DFT results

crystal & symmetry & case & method & mean atomic volume [A^3/atom] \\
\hline
AsBrPb4Te2 & P1 & P1 order & DFT (PBE) & 33.8 \\